DFT-PBE run on VMoN2 [P63/mmc], (10-10) surface, 9.7 Å film finished: E_surf = 2.48 J m-2